DFT results

| compound | symmetry | functional | density of states within about 0.2 eV of the Fermi level [states/eV per atom] | mean Fermi velocity [10⁵ m/s] | spin polarisation near the Fermi level [%] | largest spin moment on one atom [μB] |
|---|---|---|---|---|---|---|
| L12 Ni3Pt | Pm-3m | PBE | 1.635 | 2.508 | -67.39 | 0.719 |